Computed values

compound & symmetry & case & theory & remark & magnetic moment per atom [Bohr magnetons per atom] \\
\hline
1T-vanadium diselenide & - & - & r2SCAN+D3(BJ) & - & 0.36 \\
(110)-oriented MnFe2Ge surface & F-43m & 6.0 Å thin film & DFT (PBEsol) & - & 1.74 \\
SrRuFeO6 & P312 & (11-20) surface, 10.1 Å film & HSE06 hybrid DFT & - & 0.44 \\
Ru4Co5 & I4/mmm & - & TM & doubtful & 0.16 \\